First-principles data

According to HSE06, an indium-for-aluminum substitution (site 1 of 2) in Al3Ir (space group Pnma) (1 of 24 replaced) (remark: doubtful: it includes the strain energy of another functional's geometry) has a substitution energy of 0.85 eV. At the r2SCAN level, Au8Pd3 (space group C2/m) shows a lattice constant a of 9.044 Å, a lattice constant b of 4.100 Å and a lattice constant c of 10.28 Å. According to LDA, the (11-20) surface of Pd2Cu7 (space group P-31m) (6.8 Å film) has a density of states within about 0.2 eV of the Fermi level of 0.395 states/eV per atom. According to PBEsol, CuScOS (space group P4/nmm) (remark: without LO-TO splitting) has a top optical phonon of 583 cm-1. At the LDA level, the (010) surface of Ga2SSeTe (space group Cc) (6.9 Å film) shows a theoretical smallest direct gap of 0.954 eV. At the r2SCAN level, a tungsten-for-hafnium substitution in Ga3Co4Hf (space group P4/mmm) (1 of 4 replaced) (remark: doubtful: two programs disagree under PBEsol) shows a substitution energy of 0.29 eV. According to LDA, GaIn3Sb4 (space group Amm2) has a volume of 34.1 Å³/atom. At the LDA level, the (11-20) facet of AlAuV4C2 (space group P-6m2) (4.3 Å thick film) shows a density of states within about 0.2 eV of the Fermi level of 0.611 states/eV per atom. According to SevenNet-0 (machine-learned potential), the (001) facet of IrK2Br6 (space group C2/m) (5.9 Å thick film) (remark: doubtful) has a surface energy of 0.04 J/m2. At the LDA level, a neutral Zr vacancy in CaZr2Zn6 (space group P6/mmm) (27-atom cell) shows a density of states within about 0.4 eV of the Fermi level of 0.703 states/eV per atom. According to PBEsol, the (100) facet of Hg2CdSeTe2 (space group Imm2) (4.5 Å thick film) has an electron affinity of 4.04 eV. At the r2SCAN level, Zn3Pt7Pd (space group Cm) shows a mean distance from Pd to its 12 nearest neighbours of 2.754 Å and a mean distance from Pt to its 12 nearest neighbours of 2.761 Å. At the r2SCAN level, the (100) facet of SnHfSc (space group P4/nmm) (12.5 Å thick film) shows a surface energy of 1.66 J/m2. At the r2SCAN level, the (100) facet of BiYLa (space group I4/mmm) (8.9 Å thick film) shows a work function of 3.08 eV. At the PBEsol level, the (100) facet of HfCu2S2Se (space group C2/m) (9.2 Å thick film) shows an ionization energy of 4.69 eV. According to HSE06, the (010) facet of CuAgO2 (space group P2_1/c) (6.5 Å thick film) has a theoretical smallest direct gap of 0.712 eV.